tetragonal silver iodide (space group P4/nmm) was studied in r2SCAN+rVV10, where its K$_{0}$ equals 18 GPa. Measurements on AgI (wurtzite, P63mc) find a bulk modulus of 23.84 GPa (298 K, adiabatic, Hill average of measured single-crystal constants, ultrasonic pulse). Within r²SCAN, W$_{2}$TaB (space group I4$_{1}$/amd) is found to have a K$_{0}$ of 314 GPa. Within r²SCAN, InRh$_{2}$Sc (space group P6$_{3}$/mmc) is found to have a K$_{0}$ of 143 GPa. Within r²SCAN, CoCuSe$_{2}$S$_{2}$ (space group P2$_{1}$/c) is found to have a K$_{0}$ of 91 GPa. Within r²SCAN, LaBa$_{2}$PN$_{4}$ (space group P2$_{1}$/m) is found to have a K$_{0}$ of 64 GPa. Within r²SCAN, W$_{4}$Gd$_{2}$O$_{15}$ (space group P2$_{1}$/c) is found to have a K$_{0}$ of 48 GPa. Within r²SCAN, BPON$_{2}$ (space group Cc) is found to have a K$_{0}$ of 158 GPa. Within r²SCAN, Dy2Si2O7 (space group P-1) is found to have a K$_{0}$ of 141 GPa.